Calculated properties

r2SCAN+rVV10 run on clean Ir(111), surface Ir atom (bonded to H and 9 Ir, and to Si of the adsorbate; 0.2 Å above the adsorbate-free surface's top heavy atom; one of 3 alike) beside reacted SiH3(NMe2) (split into C2H6NSi (on Ir) and 3 × H (on Ir)), surface concentration Γ = 0.98 nm⁻² (remark: other products may be lower) finished: interatomic distance between bonded Ir and H atoms = 1.59 Å, shortest Ir–Ir bond = 2.66 Å, longest Ir-Ir bond distance = 2.89 Å, surface–adsorbate Ir–Si bond length = 2.31 Å